Computed values

- Li7AuN2 (space group Cmmm), C substituting for N, 1 in 12: r²SCAN+rVV10 substitution energy E_sub 3.84 eV
- Mg3TiRh4 (space group P4/mmm, No. 123): MACE-MPA-0 (machine-learned potential) cell volume per atom 15.0 Å³/atom
- delta-Al3Ni2 (space group P-3m1), Li substituting for Ni, 1 in 12: r2SCAN substitution energy E_sub 1.66 eV
- SrSc4Zn5, (110) slab, about 7 Å thick (on the ordered crystal's own axes), with Ba for the outermost Sr: LDA calculated energy gap 0.00 eV
- Sc2TiRu3Si3 (space group Cm, No. 8), Sb_Si defect (next to 3 Ru, 4 Sc and 2 Ti), 1 in 9: r2SCAN average DOS within approximately ±0.4 eV of the Fermi level 0.402 states/eV per atom
- Mg5Rh4Ga2 (space group P-1), (001) surface, 14.9 Å film: PBEsol average DOS within approximately ±0.2 eV of the Fermi level 0.354 states/eV per atom
- (001) Nb8Fe surface (space group Fmmm, No. 69), 20.5 Å film: MEAM (force field) surface energy σ 2.27 J/m²
- MoCo3 (space group I4/mmm, No. 139), Fe_Co defect (site 1 of 2), 6.67% Fe: PBEsol average DOS within approximately ±0.4 eV of the Fermi level 1.135 states/eV per atom, spin polarisation of the electronic states near the Fermi level -12.34 %, net spin magnetic moment per cell 8.561 Bohr magnetons, largest on-site spin moment 1.772 Bohr magnetons